DFT results

Ni14ZnGa [Amm2]
functional: r2SCAN
magnetisation: 0.57 T
spin polarisation at Fermi level: -69 %